At the r2SCAN meta-GGA level, MoRu [No. 187] shows a lowest zone-center optical phonon frequency (negative if imaginary) of 131.5 cm⁻¹.
At the MACE-MPA-0+D3(BJ) (machine-learned potential) level, Zn5C2Te [No. 189] (-3% biaxial strain in (0001), no Poisson relaxation) shows a lowest zone-center optical phonon frequency (negative if imaginary) of 40.41 cm⁻¹.
At the r2SCAN+rVV10 level, ε-InSe shows a lowest zone-center optical phonon frequency (negative if imaginary) of 18.22 cm⁻¹.
At the MACE-MPA-0 (machine-learned potential) level, BaSc2ZrO6 [R32] shows a lowest zone-center optical phonon frequency (negative if imaginary) of -246.9 cm⁻¹.